Simulation summary

crystal & space group & case & functional & result \\
\hline
Ta2W2Cu & #12 & with the lattice vectors of Ta2W2Mo & HSE & density of electronic states g(E) within roughly 0.2 eV on either side of the Fermi level 0.710 states/eV per atom \\
TiSTe & #164 & -4.5% (0001) biaxial strain & DFT-LDA & density of electronic states g(E) within roughly 0.2 eV on either side of the Fermi level 0.491 states/eV per atom; elastic strain energy 34.96 meV/atom; average in-plane stress (tensile positive) -6.510 GPa \\